Task: estimate the PET-OMat-S (machine-learned potential) result for an orthorhombic W2CoNi(110) slab [Pmmm] (8.7 Å thick layer).
Answer: surface energy per unit area 2.51 J/m²

Q: What does PBE give for a neutral silicon vacancy in orthorhombic hafnium silicate (HfSiO4) [Cmmm] (calculated in a cell of 24 atoms)?
A: The average displacement of first-nearest-neighbor atoms away from the defect site is 0.337 Å and the largest host-atom relaxation distance is 0.521 Å.

Q: What does r2SCAN give for a niobium dopant on a titanium site in C54 titanium disilicide [Fddd] (doped with 8.33% niobium)?
A: The a is 4.790 Å, the cell length b is 8.241 Å, the lattice parameter c is 8.532 Å, the avg. dopant–NN distance (10 neighbors) is 2.695 Å and the relative change in volume per atom is 0.310 %.

Q: What does PBE give for a neutral tantalum vacancy in cubic TaNb3 [Fm-3m] (Ta-rich limit, 32-atom supercell)?
A: The defect formation enthalpy ΔHf is 2.40 eV.

Task: estimate the r2SCAN result for a film, in (010) orientation, of ruthenium ditelluride (RuTe2) (thickness ≈ 13 Å, S substituted for the outermost Te).
Answer: ionization potential 4.94 eV

Q: What does PET-OMAD-S (machine-learned potential) give for tetragonal HfZrSi2Se2 [P4mm] (remark: doubtful: it relaxed to a cell whose proportions differ from the given one's by over 8%)?
A: The highest phonon frequency at q = 0 for the cell used in the calculation is 358.7 cm⁻¹.

Task: estimate the PBE result for a rock-salt vanadium carbide(001) slab (18.8 Å thick layer).
Answer: average nearest-neighbour interatomic distance 2.037 Å, slab thickness d between the centres of the outermost atoms 16.75 Å and shortest interatomic distance 1.934 Å

Task: estimate the PBEsol result for a ThCr2Si2-type CeIr2Si2(100) slab (4.1 Å thick layer).
Answer: average nearest-neighbour interatomic distance 2.422 Å, slab thickness d between the centres of the outermost atoms 2.521 Å and shortest interatomic distance 2.319 Å

Q: What does PBE+D3(BJ) give for monoclinic Sb2SeTe2 [Pm]?
A: The a is 7.257 Å, the cell length b is 4.192 Å, the lattice parameter c is 10.06 Å, the mass density is 6.457 g/cm^3, the average nearest-neighbour interatomic distance is 2.946 Å and the lattice angle β of the conventional cell is 103.9 degrees.

Q: What does r2SCAN+D3(BJ)-ATM give for the (010) surface of SrCaZn4P4 [C2/m] (4.0 Å film)?
A: The surface energy per unit area is 0.88 J/m².

Task: estimate the AM05 result for a gallium dopant on a rhenium site in cubic HgReO3 [Pm-3m] (1 of 8 replaced) (remark: doubtful: it includes the strain energy of another functional's geometry).
Answer: substitution energy -0.86 eV

Task: estimate the PBEsol result for WMoC2 [Pmm2].
Answer: a 2.817 Å, cell length b 2.895 Å and lattice parameter c 5.014 Å